Computed values

[PBEsol] Zn3IrSr4 [Pmm2]: crystal density = 5.40 g/cm3, decomposition energy ΔEd (compound minus competing phases) = 27 meV atom⁻¹, electronic DOS g(EF) = 0.63 per eV per atom
[r2SCAN] D019 SnNi3: crystal density = 9.77 g/cm3, cohesive energy Ec = 4.43 eV atom⁻¹, electronic DOS g(EF) = 0.51 per eV per atom
[r2SCAN] VRh15Co8S32 [R-3m]: crystal density = 5.41 g/cm3, decomposition energy ΔEd (compound minus competing phases) = 4 meV atom⁻¹, cohesive energy Ec = 4.54 eV atom⁻¹
[r²SCAN+rVV10] BiOS [I4/mmm]: crystal density = 7.63 g/cm3, decomposition energy ΔEd (compound minus competing phases) = 80 meV atom⁻¹, cohesive energy Ec = 3.72 eV atom⁻¹
[r²SCAN+U] Fe3O2(O2)3 [R-3m]: crystal density = 4.12 g/cm3, decomposition energy ΔEd (compound minus competing phases) = 257 meV atom⁻¹, electronic DOS g(EF) = 0.06 per eV per atom
[r2SCAN] Zr3GeN [Cmcm]: crystal density = 7.09 g/cm3, decomposition energy ΔEd (compound minus competing phases) = -39 meV atom⁻¹, cohesive energy Ec = 6.44 eV atom⁻¹, electronic DOS g(EF) = 0.43 per eV per atom
[r2SCAN] Zn2Ca2Te [R-3m], spin polarization neglected: crystal density = 4.35 g/cm3, cohesive energy Ec = 2.73 eV atom⁻¹, electronic DOS g(EF) = 0.421 per eV per atom
[optB86b-vdW] IrSr3 [Pnma]: crystal density = 5.55 g/cm3, decomposition energy ΔEd (compound minus competing phases) = 4 meV atom⁻¹, electronic DOS g(EF) = 0.57 per eV per atom
[r²SCAN+rVV10] Sc5Se3 [Pnma]: crystal density = 4.95 g/cm3, decomposition energy ΔEd (compound minus competing phases) = 123 meV atom⁻¹, cohesive energy Ec = 4.92 eV atom⁻¹, electronic DOS g(EF) = 0.65 per eV per atom
[r2SCAN] Ba6Al2O10 [I4/m]: crystal density = 5.46 g/cm3, decomposition energy ΔEd (compound minus competing phases) = 54 meV atom⁻¹, cohesive energy Ec = 5.50 eV atom⁻¹
[r2SCAN] Mn3N4 [Pnma]: crystal density = 5.49 g/cm3, decomposition energy ΔEd (compound minus competing phases) = 185 meV atom⁻¹, cohesive energy Ec = 4.44 eV atom⁻¹, electronic DOS g(EF) = 0.19 per eV per atom
[r2SCAN] CoTmB [P4/nmm]: crystal density = 8.83 g/cm3, decomposition energy ΔEd (compound minus competing phases) = 4 meV atom⁻¹, electronic DOS g(EF) = 0.37 per eV per atom
[r2SCAN] Pd2Ti [I4/mmm]: crystal density = 9.47 g/cm3, decomposition energy ΔEd (compound minus competing phases) = -6 meV atom⁻¹, cohesive energy Ec = 4.93 eV atom⁻¹, electronic DOS g(EF) = 0.65 per eV per atom
[r2SCAN] Mn2Sc [Cmcm]: crystal density = 5.12 g/cm3, decomposition energy ΔEd (compound minus competing phases) = 7 meV atom⁻¹, cohesive energy Ec = 3.63 eV atom⁻¹, electronic DOS g(EF) = 0.76 per eV per atom
[r2SCAN] Th5SiSe5 [C2/m]: crystal density = 8.37 g/cm3, decomposition energy ΔEd (compound minus competing phases) = 14 meV atom⁻¹, cohesive energy Ec = 5.96 eV atom⁻¹, electronic DOS g(EF) = 0.57 per eV per atom
[r2SCAN] Ni13Pr3B2 [P6/mmm]: crystal density = 8.48 g/cm3, decomposition energy ΔEd (compound minus competing phases) = 3 meV atom⁻¹, electronic DOS g(EF) = 0.52 per eV per atom